Computed values

DFT-PBEsol run on Sn3Hg4Sr6Ge (C2) finished: mean distance from Sn to its 2 nearest neighbours = 2.878 Å, mean distance from Ge to its 2 nearest neighbours = 2.753 Å
SevenNet-0 (machine-learned potential) run on TiPtO4 (I41md), P substituting for O (next to 2 Pt and 1 Ti), 1 in 24 finished: substitution energy = 3.08 eV
r²SCAN-L run on MgZn3Se2TeS (Cm) finished: volume = 24.2 Å³ per atom
DFT-r2SCAN run on Mo3Ta3Hf2C8 (P1), neutral vacancy on the molybdenum sublattice (site 1 of 3), periodic cell with 32 atoms (remark: doubtful: the cells may differ in a second way, such as a distortion that only some of them made, so their differences needn't come from the stated change) finished: density of states within about 0.4 eV of the Fermi level = 0.286 states/eV per atom
DFT-HSE06 run on AlHf2 (100) (I4/mcm), 16.9 Å slab (remark: doubtful: it includes the strain energy of another functional's geometry) finished: surface energy = 2.18 J/m²
DFT-PBEsol run on Al3Ga3In2P8 (Pm), zinc replacing indium (site 1 of 2), 1 out of 4 finished: substitution energy = 0.48 eV
DFT-HSE06 run on Zn2AgY5 (Fmmm), neutral zinc-on-silver antisite defect, pure-element reservoirs, 32-atom supercell (remark: doubtful: it includes the strain energy of another functional's geometry) finished: formation energy = -0.11 eV
DFT-r2SCAN run on AlCu3La3 (P21/m), neutral vacancy on the copper sublattice (9-fold site), periodic cell with 28 atoms finished: density of states within about 0.4 eV of the Fermi level = 0.865 states/eV per atom
TPSSh run on Y6SiC2I6 (C2/m) finished: calculated band gap = 0.91 eV
r²SCAN+rVV10 run on Ti3Cu2Al4 (C2/m), (110) surface, 11.2 Å film finished: work function = 4.08 eV
DFT-PBEsol run on Sc3MgO (Pm-3m), neutral magnesium-on-scandium antisite defect, pure-element reservoirs, 40-atom supercell finished: formation energy = 1.00 eV
PET-OMAD-S+D3(BJ) (machine-learned potential) run on NaLi2Ca6N3Te3 (C2/m) finished: volume = 19.3 Å³ per atom
MACE-MPA-0 (machine-learned potential) run on WTa2Ge6 (C222) (remark: without LO-TO splitting) finished: highest zone-center phonon = 233 cm⁻¹
DFT-r2SCAN run on CuZr4Sc (110) (P4/mmm), 4.5 Å slab finished: density of states within about 0.2 eV of the Fermi level = 1.355 states/eV per atom
DFT (LDA) run on CoLa2Si (11-20) (R3m), 4.0 Å slab finished: density of states within about 0.2 eV of the Fermi level = 0.946 states/eV per atom
optB88-vdW run on tetragonal yttrium oxide chloride (100) (P4/nmm), 7.7 Å slab finished: ionization energy = 6.79 eV
DFT-HSE06 run on m-zirconium oxide (110), 10.9 Å slab finished: ionization energy = 6.84 eV
DFT-r2SCAN run on Cu3Co (010) (C2/m), 4.9 Å slab finished: surface energy = 1.95 J/m²
DFT-HSE06 run on AlRu2Ta3 (P4/mmm), neutral vacancy on the ruthenium sublattice, periodic cell with 24 atoms finished: density of states within about 0.4 eV of the Fermi level = 0.517 states/eV per atom
r²SCAN+rVV10 run on CoBaSe2O8 (R-3), neutral vacancy on the oxygen sublattice (4-fold site), periodic cell with 36 atoms finished: net spin moment of the cell = 9 μB, largest spin moment on one atom = 2.652 μB
DFT-r2SCAN run on Ga2In2PAs3 (Pm), neutral vacancy on the indium sublattice (site 3 of 4), periodic cell with 32 atoms finished: mean outward shift of the defect site's first shell of neighbours = -0.194 Å, largest shift of a host atom = 0.245 Å
mBEEF run on SnMgSr (010) (Pnma), 9.7 Å slab finished: surface energy = 0.77 J/m²
HISS run on BiSrSe2F, two-dimensional (2D) nanosheet (remark: doubtful: the cell's symmetry or starting geometry may have kept it from a lower structure) finished: ionization energy = 5.68 eV
DFT-r2SCAN run on CuAuPtTi (I-4m2) finished: lattice constant a = 3.928 Å, lattice constant c = 7.667 Å, density = 14.14 g/cm³, mean distance to the nearest neighbour = 2.744 Å, shortest distance between two atoms = 2.744 Å
DFT-PBEsol run on Ti3NbGe5Si3 (P2), neutral Ge vacancy (next to 5 Ge, 2 Nb and 3 Ti), 36-atom cell finished: density of states within about 0.4 eV of the Fermi level = 0.412 states/eV per atom
DFT-PBEsol run on TiRbSe2, (001) thin film, around 8 Å in thickness, indices relative to the ordered structure's axes, outermost Se exchanged for Te finished: largest spin moment on one atom = 0.822 μB
DFT-HSE06 run on SnRh (P63/mmc) (remark: doubtful: it includes the strain energy of another functional's geometry) finished: formation energy = -0.64 eV per atom
DFT-HSE06 run on HgAg2SiS4 (I-42m), indium replacing mercury, 1 out of 4 finished: calculated gap between filled and empty levels = 0.000 eV
DFT-r2SCAN run on GaInPSb (Cm), cadmium replacing indium (next to 1 P and 3 Sb), 1 out of 9 finished: calculated gap between filled and empty levels = 0.000 eV
DFT-HSE06 run on CdAg2GeSe2Te2 (Fmm2) finished: calculated smallest direct gap = 0.437 eV
DFT-r2SCAN run on ZnCd5Se6 (P1), aluminum replacing cadmium (site 1 of 5), 1 out of 10 finished: substitution energy = 0.67 eV
r²SCAN+D3(BJ)-ATM run on TiNa2TeO6 (R-3) finished: formation energy = -2.15 eV per atom